According to r²SCAN+rVV10, Zn-Sn co-doped h-BN-like AlN (12.5% Zn, 12.5% Sn of cation sites), constrained to be planar (zero stress, one Al36Zn6Sn6N48 special quasirandom structure (SQS)) has a cell volume divided by the number of cation sites of 21.08 Å3 and a lattice parameter ratio c/a of 1.300.
According to r²SCAN+rVV10, polar orthorhombic (Pca21) Hf0.5Zr0.5O2 ((011) film at +1% biaxial strain, one quasi-random Hf16Zr16O64 cell, uniform polarization reversal through the tetragonal structure) has a volume per cation at the transition state of 34.02 Å3 and a calculated electronic band gap (at the transition state) of 4.9 eV.